First-principles data

[HISS] near-interfacial As DB site (backed by one In and two Ga) with fluorine added to it in the Al2O3/In0.5Ga0.5As(110) heterostructure, depth 1.0 Å in In0.5Ga0.5As, interface 2 = lower (110) In0.5Ga0.5As face meeting Al2O3 (remark: one site in one model; shallow levels aren't counted; a lower structure may be missing; the passivant also bonds to other atoms; the passivant doesn't stay bonded at the defect; the defect moves or rebonds away from this site): stable charge state at the VBM of In0.5Ga0.5As = 0.00 e, equilibrium charge state with E_F at the conduction band edge of In0.5Ga0.5As = -2 e